| formula | symmetry | case | functional | remark | result |
|---|---|---|---|---|---|
| AgBC₄PN₃ | No. 160 | +2.4% axial strain along [112̄0] at fixed cross-section | r²SCAN | - | elastic strain energy 1.054 meV/atom; σ (uniaxial, tension positive) 0.936 GPa |
| HfRh₅ | No. 65 | biaxially strained by +0.5% in the (001) plane | PET-OMAD-S (machine-learned potential) | - | elastic strain energy 0.773 meV/atom; average of the two in-plane principal stresses (tension taken as positive) 1.722 GPa |
| wolframite-type ScTaO4 | P2/c | +1.2% uniaxial strain along [010] | PBEsol | - | elastic strain energy 0.757 meV/atom; σ (uniaxial, tension positive) 1.938 GPa |
| Ti₈CoPd₃ | No. 123 | biaxially strained by +2% in the (110) plane | MACE-MPA-0 (machine-learned potential) | - | elastic strain energy 6.442 meV/atom; average of the two in-plane principal stresses (tension taken as positive) 3.095 GPa |
| Bi₂Ge₃O₉ | No. 176 | under biaxial strain of -3.6% in the (112̄0) plane, other dimensions fixed | PET-OMAD-S+D3(BJ) (machine-learned potential) | - | elastic strain energy 18.69 meV/atom; average of the two in-plane principal stresses (tension taken as positive) -6.546 GPa |
| chalcopyrite zinc tin antimonide | - | biaxially strained by -2% in the (110) plane | MACE-MPA-0 (machine-learned potential) | - | elastic strain energy 6.242 meV/atom; average of the two in-plane principal stresses (tension taken as positive) -1.557 GPa |
| SrAlGeH | No. 156 | biaxially strained by -1% in the (101̄0) plane | SevenNet-0 (machine-learned potential) | - | elastic strain energy 0.788 meV/atom; average of the two in-plane principal stresses (tension taken as positive) -0.645 GPa |
| CuAg5 | Cmmm | -1.5% biaxial strain in the (001) plane | PBEsol | - | elastic strain energy 2.957 meV/atom; average of the two in-plane principal stresses (tension taken as positive) -1.777 GPa |
| silicon(IV) selenide | No. 164 | -3% axial strain along [112̄0] at fixed cross-section | r²SCAN+D3(BJ) | - | elastic strain energy 11.46 meV/atom; σ (uniaxial, tension positive) -5.886 GPa |
| Zr3PdNiCuAl3 | P-6 | +0.75% biaxial strain in the (11-20) plane | MACE-MPA-0 (machine-learned potential) | - | elastic strain energy 0.960 meV/atom; average of the two in-plane principal stresses (tension taken as positive) 1.202 GPa |
| HgAsSb | No. 156 | under biaxial strain of +2% in the (0001) plane, other dimensions fixed | r²SCAN | - | elastic strain energy 5.313 meV/atom; average of the two in-plane principal stresses (tension taken as positive) 1.174 GPa |
| lanthanum zirconium oxide | No. 227 | under biaxial strain of +2.4% in the (111) plane, other dimensions fixed | PBEsol | - | elastic strain energy 18.92 meV/atom; average of the two in-plane principal stresses (tension taken as positive) 8.471 GPa |
| Pd₆NiBi | No. 123 | uniaxial strain ε = +1% along [001] | PET-OMat-S (machine-learned potential) | - | elastic strain energy 0.300 meV/atom; σ (uniaxial, tension positive) 0.607 GPa |
| In₆TeSe₂S₃ | No. 156 | uniaxial strain ε = -3% along [112̄0] | r²SCAN+D3(BJ) | - | elastic strain energy 5.515 meV/atom; σ (uniaxial, tension positive) -2.056 GPa |
| MAX-phase Ti₂AlN | - | under biaxial strain of +1.5% in the (112̄0) plane, other dimensions fixed | MACE-MPA-0 (machine-learned potential) | - | elastic strain energy 7.228 meV/atom; average of the two in-plane principal stresses (tension taken as positive) 5.544 GPa |
| Fe₃CoPt₂ | No. 10 | under biaxial strain of -3.6% in the (010) plane, other dimensions fixed | PET-OMat-S (machine-learned potential) | - | elastic strain energy 28.20 meV/atom; average of the two in-plane principal stresses (tension taken as positive) -9.781 GPa |
| D0a TaNi₃ | - | biaxially strained by -1% in the (001) plane | PET-OMAD-S (machine-learned potential) | - | elastic strain energy 2.914 meV/atom; average of the two in-plane principal stresses (tension taken as positive) -3.996 GPa |
| CoPtNiSi3 | Pmm2 | +1% biaxial strain in the (100) plane | PET-OMat-S (machine-learned potential) | doubtful: it relaxed to a cell whose proportions differ from the given one's by over 8% | elastic strain energy 0.237 meV/atom; average of the two in-plane principal stresses (tension taken as positive) 0.338 GPa |
| CuAlF₆ | No. 147 | biaxially strained by -0.8% in the (0001) plane | MACE-MPA-0+D3(BJ) (machine-learned potential) | - | elastic strain energy 0.283 meV/atom; average of the two in-plane principal stresses (tension taken as positive) -0.497 GPa |
| Sr₂Zn₂As₃ | No. 12 | biaxially strained by -2.4% in the (001) plane | N12 | - | elastic strain energy 9.832 meV/atom; average of the two in-plane principal stresses (tension taken as positive) -2.731 GPa |
| tetragonal perovskite barium titanium oxide | - | uniaxial strain ε = -2.4% along [110] | rigid-ion Morse (force field) | doubtful | elastic strain energy 5.684 meV/atom; σ (uniaxial, tension positive) -6.027 GPa |
| Sr4Ni3PdIn4 | Pm | +1% biaxial strain in the (010) plane | PBEsol | doubtful | elastic strain energy 0.821 meV/atom |
| Ba2Au3In4Ga | P-4m2 | -1% biaxial strain in the (100) plane | r²SCAN | doubtful | elastic strain energy 1.746 meV/atom |
| Sn₂Ge₁₃Si | No. 156 | [0001]–[112̄0] shear strain: +3.6% | PET-OMAD-S (machine-learned potential) | - | elastic strain energy 2.841 meV/atom; σ_shear 1.044 GPa |
| C₇H₆ClN₃O₄S₂ | No. 1 | biaxially strained by +0.5% in the (001) plane | rVV10 | - | elastic strain energy -0.002 meV/atom; average of the two in-plane principal stresses (tension taken as positive) 0.155 GPa |
| orthorhombic nickel monogermanide | - | biaxially strained by +1% in the (001) plane | PBEsol | doubtful | elastic strain energy 1.972 meV/atom |
| In3Al2P2N2As | Pm | +1% uniaxial strain along [001] | r²SCAN | - | elastic strain energy 0.848 meV/atom; σ (uniaxial, tension positive) 1.470 GPa |
| Ag7Zn3 | C2/m | -3% biaxial strain in the (001) plane | PET-OMAD-S (machine-learned potential) | - | elastic strain energy 9.182 meV/atom; average of the two in-plane principal stresses (tension taken as positive) -3.274 GPa |
| InGaS₃ | No. 169 | biaxially strained by -1% in the (0001) plane | PBEsol | - | elastic strain energy 1.148 meV/atom; average of the two in-plane principal stresses (tension taken as positive) -0.642 GPa |
| Ag₂CuIn₂ | No. 12 | biaxially strained by -1.5% in the (010) plane | PET-MAD-S 1.6 (machine-learned potential) | - | elastic strain energy 2.192 meV/atom; average of the two in-plane principal stresses (tension taken as positive) -1.239 GPa |
| platinum | No. 166 | biaxially strained by +2% in the (0001) plane | MEAM (force field) | - | elastic strain energy 12.18 meV/atom; average of the two in-plane principal stresses (tension taken as positive) 6.202 GPa |
| CsSn2Br5 | I4/mcm | +3% uniaxial strain along [110], other dimensions held | PBEsol | - | elastic strain energy 2.918 meV/atom; σ (uniaxial, tension positive) 0.946 GPa |